Calculated properties

Q: What does rev-vdW-DF2 give for Al in place of one Si atom 0.3 Å below the Si-terminated C49-TiSi2(021) surface (axes a < c < b) (remark: this method missed its lab check on pure metals; the real surface would probably be partly covered by its own adatoms)?
A: The substitution energy (Al taken from solid Al, Si returned to solid Si) is 0.26 eV and the segregation energy (from the like site 5.1 Å deep, negative if this site is favored) is 0.09 eV.

Task: estimate the r2SCAN+rVV10 result for an inhibitor layer of acetic acid (bound by AcOH + OH* → C2H3O2* + H2O) on amorphous TiO2 with 4.1 OH per nm² (1.46 nm² cell, 0.7 molecules per nm²) (remark: one patch of a glass that a learned potential made).
Answer: highest occupied level of the slab (relative to vacuum) -7.42 eV and lowest unoccupied level of the slab (relative to vacuum) -4.24 eV

Q: What does r2SCAN on HSE06 geometries give for the (Mg_Si–N_O) defect complex in alpha-quartz silicon(IV) oxide (space group P3₂21) (charge +1, spin 1, about C1 symmetry, nucleus: O with 2 Si at 1.59 to 1.63 Å, 2.79 Å from the atom with the most spin)?
A: The quadrupole coupling eQVzz/h of ¹⁷O is -5.46 MHz and the net spin on the atom (in its Voronoi cell) is 0.025 electrons.

Task: estimate the r²SCAN result for a vacancy of C next to a vacancy of Si in 4H-SiC (space group P63mc) (on the quasi-cubic site of C and the quasi-cubic site of Si, net spin 1 μB at charge -1 and 0 μB at charge -2, in a metastable form at charge -2) (remark: such values missed their lab check).
Answer: emission width at 0 K (hole capture at charge -2) 0.29 eV

Q: What does r2SCAN+rVV10 give for Mo(CO)6 adsorbed on a full inhibitor layer of N,N-dimethylaniline (bound by PhNMe2 → C8H10N* + ½ H2; 2.0 per nm²) on clean W(110) (1.48 nm² supercell) (remark: not checked against measurements)?
A: The molecular adsorption energy (negative if bound) is -0.55 eV.

Q: What does LAK on r2SCAN geometries give for a Ga atom (bonded to 5 O; to 4 O without the defect; 3.30 Å from the defect) at an O vacancy (charge 0; the missing O was bonded to 2 In, 1 Ga and 1 Zn; nearest metals Zn at 1.8 Å, In at 1.9 Å, In at 2.7 Å, Ga at 3.3 Å and Ga at 3.5 Å) in amorphous InGaZnO4 (cooled at 270 K/ps) (remark: such values missed their lab check; a learned potential made the glass; includes a lasting rearrangement of the glass)?
A: The quadrupole coupling C_Q of ⁷¹Ga is -5.4 MHz.

Task: estimate the r²SCAN result for polar orthorhombic (Pca21) Hf0.5Zr0.5O2 with Y on 3.12% of the cation sites and H on 1.56% of the anion sites (stress-free, one quasi-random Zr16Hf15YO63H cell) (remark: not checked against measurements).
Answer: Hill bulk modulus 211 GPa and Hill shear modulus 109 GPa

Task: estimate the GGA-PBEsol result for NaCu₄S₄ (space group P3̄m1) (r2SCAN lattice parameters and atomic positions).
Answer: product ρλ of resistivity and mean free path (constant mean free path, along a) 18.8 ×10⁻¹⁶ Ω m², product ρλ of resistivity and mean free path (constant mean free path, along c) 3430 ×10⁻¹⁶ Ω m² and product ρλ of resistivity and mean free path (constant mean free path, from the conductivity's mean over directions) 28.0 ×10⁻¹⁶ Ω m²

Q: What does ωB97M-V//ωB97X-D3(BJ) give for gaseous VO⁺ (triplet, cation of: vanadium monoxide) (remark: the singlet is spin-contaminated, so the true gap is probably about twice this)?
A: The electronic energy of the singlet relative to the triplet is 0.45 eV.

Q: What does ωB97M-V//ωB97X-D3(BJ) give for the gas-phase dissociation Ti(OiPr) → Ti + OiPr (remark: not checked against measurements; a ground state's spin is unsure)?
A: The bond dissociation energy at 0 K is 3.87 eV.

Q: What does r²SCAN give for an O atom (bonded to 4 In; 3.42 Å from the defect) at an O vacancy (charge 0; the missing O was bonded to 3 In; nearest metals In at 1.5 Å, In at 1.9 Å, In at 2.9 Å, In at 3.5 Å and In at 3.7 Å) in a-In–Ga–Zn–O with cation ratio In:Ga:Zn = 4:1:1 (remark: such values missed their lab check; a learned potential made the glass; the structure isn't a minimum in HSE06)?
A: The quadrupole coupling C_Q of ¹⁷O is -1.98 MHz and the field-gradient asymmetry η is 0.39.

Q: What does rev-vdW-DF2 give for the reaction Al(C2H5)3* + Ti(N(CH3)2)2Cl2* → Al(C2H5)3Cl* + Ti(N(CH3)2)2Cl* on Al-terminated γ-TiAl(110) (remark: close to its periodic image, so may depend on the cell's size; further bonds break past the saddle)?
A: The Ti-Cl distance in the transition state (breaking bond) is 3.58 Å, the Al-Cl distance in the transition state (forming bond) is 2.98 Å, the magnitude of the transition state's imaginary frequency (rigid slab) is 49 cm-1, the net Bader charge on the adsorbate in the transition state is -2.48 e and the zero-point correction to the forward barrier is 0.01 eV.

Q: What does ωB97M-V//r2SCAN+rVV10 give for the reaction [C5H7O2]* + Mo(MeCp)(CO)2(NO) → [C5H7O2]Mo(MeCp)(CO)(NO)* + CO (Mo(MeCp)(CO)2(NO) = dicarbonyl(methylcyclopentadienyl)(nitrosyl)molybdenum) at a full inhibitor layer of acetylacetone (enol) (bound by Hacac + OH* → C5H7O2* + H2O; 3.6 per nm²), less one molecule per cell, on OH-terminated amorphous Al₂O₃ (7.2 OH nm⁻²) (1.11 nm² supercell) (remark: not checked against measurements; an unconfirmed saddle; one patch of a glass that a learned potential made; the slab has a lower form)?
A: The transition-state energy (relative to the separated reactants) is 1.45 eV and the activation barrier (from the adsorbed state) is 2.19 eV.

Q: What does r2SCAN on r2SCAN+rVV10 geometries give for a Cl atom (in Cl5W; bonded to W) of reacted WCl6 (split into Cl5W (on Rh) and Cl (on Rh)) on clean Rh(111) (coverage 1.01 × 10¹⁴ cm⁻²) (remark: other products may be lower; a charge-transfer final state, so the main line may lie higher)?
A: The Bader charge of Cl (with the core hole, counting its charge) is 0.03 e and the adsorbate's gain of Bader electrons with the core hole (which overstates the charge transfer) is 0.93.

Q: What does ωB97M-V//ωB97X-D3(BJ) give for the gas-phase dissociative electron attachment e⁻ + Hf(NMe2)2(OiPr) → Hf(NMe2)2⁻ + OiPr (remark: not checked against measurements)?
A: The thermochemical threshold energy at 0 K is 5.03 eV.

Q: What does harmonic transition-state theory on r2SCAN+rVV10//rev-vdW-DF2 give for chlorine transfer from adsorbed SiClOH to the Si-terminated (101̄1) surface of hexagonal MoSi₂ to form adsorbed SiOH (remark: the same calculation in rev-vdW-DF2 missed its lab check on barriers)?
A: The log10 of the forward rate constant in s⁻¹ (200 °C) is 8.6, the log10 of the forward rate constant in s⁻¹ (300 °C) is 9.5, the log10 of the forward rate constant in s⁻¹ (400 °C) is 10.2 and the log10 of the backward rate constant in s⁻¹ (300 °C, per site at unit coverages) is 5.5.

Q: What does PBEsol (partly with r2SCAN force constants) + T-matrix and Boltzmann transport give for a Se_C center in cubic diamond (carbon) (BTE-RTA, T = 300 K, q = +2, n_def = 1e20 cm⁻³, carrier-phonon scattering not included) (remark: the same calculation in r2SCAN missed its lab check on dopants that give free carriers; from a small supercell, whose images affect the defect strongly)?
A: The phonon frequency (below which 50% of the heat is carried) is 11 THz and the phonon mean free path (below which 50% of the heat is carried) is 180 nm.

Task: estimate the r2SCAN + Boltzmann transport with a constant relaxation time result for Hf6CoBi2 (space group P-62m) (r2SCAN structure) (remark: this method missed its lab check on Hall coefficients for a constant mean free path; so anisotropic that a polycrystal's value can lie far from the mean).
Answer: ordinary weak-field Hall coefficient at 295 K (negative if electron-like) (field along a) -1.96 ×10⁻¹⁰ m³/C, ordinary weak-field Hall coefficient at 295 K (negative if electron-like) (field along c) 35.2 ×10⁻¹⁰ m³/C and ordinary weak-field Hall coefficient at 295 K (negative if electron-like) (averaged over directions) 10.4 ×10⁻¹⁰ m³/C

Task: estimate the r2SCAN+rVV10 result for the reaction BH3(g) → BH2* + H* (dissociative adsorption) at the two atoms of one dimer (bare Si and bare Si) on clean strained Si(001)-(2×1), ε_∥ = −1.5% (2.29 nm² surface cell).
Answer: length of the new B-Si bond in the product 1.94 Å and length of the new H-Si bond in the product 1.50 Å

Q: What does ωB97M-V/SMD//B3LYP-D4 give for the second transition state in the aqueous cleavage of the Si-H bond of Si(OSiH3)(SiH3)2-H (a cluster model of silicon's native oxide) by HF (3 further explicit waters, etchant at 1 mol/L, associative path; at this point: Si-H breaks and H transfer)?
A: The Si-H Wiberg bond order (bond to the leaving group) is 0.38, the intrinsic atomic orbital charge on the central Si is 0.95 e and the intrinsic atomic orbital charge on the leaving H is -0.32 e.

Task: estimate the r2SCAN with semicore states result for a Zn atom (bonded to 4 O at 1.93 to 2.35 Å) in amorphous In-Ga-Zn oxide (In:Ga:Zn = 1:2:1) (defect-free, quenched sample 1) (remark: such values missed their lab check; a learned potential made the glass).
Answer: quadrupole coupling C_Q of ⁶⁷Zn 39.6 MHz

Task: estimate the HSE06 on r2SCAN geometries result for an Zn atom inserted into amorphous ZrO₂ (q = 0, average of the lowest-energy sites of the cells) (remark: not checked against measurements; a learned potential made the glass; charge or spin leaves the guest in some cells).
Answer: solution energy (against a free Zn atom) 0.50 eV

Task: estimate the LAK on r2SCAN geometries result for SnO₂:Cl (P42/mnm, 1.04% of O sites, [Cl] = 5.7×10²⁰ cm⁻³) (periodic neutral dopants on C_2v sites, pristine r2SCAN cell, no SOC) (remark: the same calculation in HSE06 missed its lab check; another form is close in energy, and other methods may prefer it).
Answer: Fermi level above the valence band edge 3.040 eV, rise of the absorption edge 0.984 eV, optical effective mass of the electrons 0.354 m_e and unscreened plasma energy 1.50 eV

Q: What does r2SCAN on HSE06 geometries give for the (C_O–N_O) defect complex in baddeleyite-type hafnium(IV) oxide (charge +2, spin 1/2, on the O site with 3 Hf at a mean 2.08 Å and the O site with 3 Hf at a mean 2.08 Å, about C1 symmetry, nucleus: O with 4 Hf at 2.07 to 2.31 Å, 4.05 Å from the atom with the most spin)?
A: The quadrupole coupling eQVzz/h of ¹⁷O is 0.80 MHz and the net spin on the atom (in its Voronoi cell) is 0.019 electrons.

Q: What does harmonic transition-state theory on rev-vdW-DF2 give for the surface step CHCHCCHO* + O* → CHCHCCO* + OH* on the (111) face of iridium (remark: this method missed its lab check on barriers)?
A: The log10 of the forward rate constant in s⁻¹ (200 °C, per site at unit coverages) is -5.7, the log10 of the forward rate constant in s⁻¹ (300 °C, per site at unit coverages) is -2.4, the log10 of the forward rate constant in s⁻¹ (400 °C, per site at unit coverages) is -0.1 and the log10 of the backward rate constant in s⁻¹ (300 °C, per site at unit coverages) is -1.8.

Task: estimate the scalar-relativistic MP2 result for a two-atom system of uncharged Ar and Kr in free space (lowest-energy state found, with respect to the isolated atoms) (remark: the same calculation in r2SCAN missed its lab check on noble gases' repulsion below 80 eV).
Answer: interaction energy (0.9 Å apart) 200.9 eV, interaction energy (1 Å apart) 137.5 eV, interaction energy (1.1 Å apart) 94.17 eV, interaction energy (1.2 Å apart) 65.66 eV, interaction energy (1.3 Å apart) 47.65 eV and interaction energy (1.4 Å apart) 36.19 eV

Q: What does scalar-relativistic LDA give for a two-atom system of uncharged Rb and Sb in free space (vs. E_cm, classical scattering on the repulsive part of V(r), lowest state found) (remark: not checked against measurements)?
A: The momentum-transfer cross section (at 100 eV) is 5.40 Å², the momentum-transfer cross section (at 300 eV) is 3.31 Å², the momentum-transfer cross section (at 1000 eV) is 1.83 Å² and the momentum-transfer cross section (at 3000 eV) is 0.958 Å².

Q: What does CCSD(T)//PBE0-D3(BJ) give for the gas-phase reaction Sb(OiPr)3 → SbH(OiPr)2 + Me2CO (remark: not checked against measurements)?
A: The activation enthalpy at 298 K (one step) is 173.4 kJ/mol.

Q: What does HSE give for Ti on Zr's site next to a vacancy of Zr in monoclinic ZrO2 (space group P21/c) (in its lowest form at each charge) (remark: not checked against measurements)?
A: The change in formation energy at a hydrostatic volume change of -1.5% (charge -4, Fermi level at the valence band top) is 126 meV, the change in formation energy at a hydrostatic volume change of +1.5% (charge -4, Fermi level at the valence band top) is -90 meV, the change in formation energy at -2% biaxial strain in the (001) plane (charge -4, Fermi level at the valence band top) is 456 meV, the change in formation energy at +2% biaxial strain in the (001) plane (charge -4, Fermi level at the valence band top) is -400 meV, the change in formation energy at -1% strain under uniaxial stress along [100] (charge -4, Fermi level at the valence band top) is 177 meV and the change in formation energy at +1% strain under uniaxial stress along [100] (charge -4, Fermi level at the valence band top) is -181 meV.

Q: What does rev-vdW-DF2 give for SiClN(CH₃)₂ adspecies on the Si termination of CoSi₂(111)?
A: The shortest bond from adsorbate N to surface Si is 2.06 Å, the shortest bond from adsorbate Si to surface Co is 2.18 Å, the shortest bond from adsorbate Si to surface Si is 2.36 Å, the longest C-N bond length within the adsorbate is 1.49 Å, the N-Si bond length within the adsorbate is 1.86 Å and the Si-Cl bond length within the adsorbate is 2.09 Å.

Q: What does rev-vdW-DF2 give for the surface step N₂H₄* + O* → NH₂NH* + OH* on the (0001) face of ruthenium (remark: this method missed its lab check)?
A: The activation barrier from the separately adsorbed reactants is 0.58 eV.

Q: What does ωB97M-V//r2SCAN+rVV10 give for the etch reaction SnF4(s) + Hhfac(g) → SnF3(hfac)(g) + HF(g) of periodic bulk crystal of SnF₄ (space group I4/mmm) (remark: only r2SCAN+rVV10 has a lab check's verdict)?
A: The overall reaction energy per atom removed is 1.76 eV.